* NbWRuC3 (Cm): DFT (r2SCAN) mean distance from the Ru site to its 6 nearest neighbours 2.204 Å